Simulation summary

Compound, Symmetry, System, Functional, Result
YMgPd4Sn2, R-3m, -, DFT-r2SCAN, distance between the nearest magnesium and palladium atoms 2.66 angstrom; distance between the nearest palladium and tin atoms 2.78 angstrom; distance between the nearest yttrium and palladium atoms 2.95 angstrom
K8P2S, Immm, -, r2SCAN+rVV10 shifted to the HSE06 gap, "calculated absorption onset relative to the band gap 0.21 eV; E_onset (direct absorption, α = 10/μm) 2.38 eV; α at 589 nm (direct transitions only) 6.8 per μm; maximum theoretical PV efficiency for a 0.5-micrometer-thick absorber (direct absorption only) 27.3 %"
CsKCdH4, Cmcm, -, r2SCAN shifted to the HSE06 gap, "E_onset (direct absorption, α = 1/μm) 4.39 eV; calculated absorption onset relative to the band gap 0.65 eV; E_onset (direct absorption, α = 10/μm) 5.13 eV; α at 589 nm (direct transitions only) 0.00 per μm; maximum theoretical PV efficiency for a 0.5-micrometer-thick absorber (direct absorption only) 0.0 %"
CrReO4, C2/m, -, r2SCAN+U, real permittivity ε′ at 633 nm 9.1; ε″(633 nm) 7.9
GdNi2O4, Fd-3m, -, r2SCAN+U, slope of ln(magnetic moment) vs. ln(volume) 0.21; B 161 GPa
CsRb2HgF6, P2_1/c, -, DFT-HSE06, largest magnitude of the magnetisation integrated over one Hg-centred atomic sphere 0.36 Bohr magnetons; largest magnitude of the magnetisation integrated over one F-centred atomic sphere 0.17 Bohr magnetons
Sr2Rh3O8, C2/m, -, r2SCAN shifted to the HSE06 gap, index of refraction at 42° to the b-axis for a wavelength of 589 nm 1.81; principal refractive index at 589 nm (25° from a) 2.32; refractive index at 589 nm at 42° to the c axis 3.25
ScAuZnGa, F-43m, -, DFT-r2SCAN, ε2 at 0.5 eV excluding the intraband (Drude) term 17; ε2 at 0.75 eV excluding the intraband (Drude) term 13; ε2 at 1 eV excluding the intraband (Drude) term 27; ε2 at 1.25 eV excluding the intraband (Drude) term 50; ε2 at 1.5 eV excluding the intraband (Drude) term 37; ε2 at 2 eV excluding the intraband (Drude) term 18
Rb2MnSbF6, I4/mmm, 121Sb Mössbauer spectrum, DFT-r2SCAN, Sb isomer shift relative to InSb -8.51 mm/s; quadrupole coupling eQV_zz at the Sb site 33.47 mm/s; principal component of the electric field gradient at the antimony site -76.3 ×10²¹ V/m²; η of the EFG at Sb 0.00
SrPd2As2, P4/mmm, -, DFT-r2SCAN, product of resistivity and electron mean free path along the least favourable axis 23.9 ×10⁻¹⁶ Ω m²
Y2Cu4GaGe3, P-4m2, -, DFT-r2SCAN, average QTAIM charge of Y 1.73 e; average QTAIM charge of Cu -0.38 e; average QTAIM charge of Ga -0.03 e; average QTAIM charge of Ge -0.64 e
Mg4SnGe, R-3m, -, DFT-HSE06, calculated minimum direct band gap 0.73 eV; calculated band gap including spin-orbit coupling 0.12 eV; calculated spin-orbit-corrected direct band-gap energy 0.57 eV
γ-lithium phosphate, -, -, DFT-r2SCAN, valence-band separation Ev1 − Ev2 0.00 eV
Fe2Rh5Zn, I4/mmm, -, DFT-r2SCAN, net magnetization 0.0 μ_B/atom
AgIn17Ga11, Cm, -, DFT-r2SCAN, 4d-projected local density of states at the Fermi level per eV per silver atom 0.056; 5s-projected local density of states at the Fermi level per eV per indium atom 0.11; 5p-projected local density of states at the Fermi level per eV per indium atom 0.25; 4s-projected local density of states at the Fermi level per eV per gallium atom 0.083; 4p-projected local density of states at the Fermi level per eV per gallium atom 0.26
Sc5Mg2Ag2Zn, P4/mbm, -, DFT-r2SCAN, DOS at EF 0.81 per eV per atom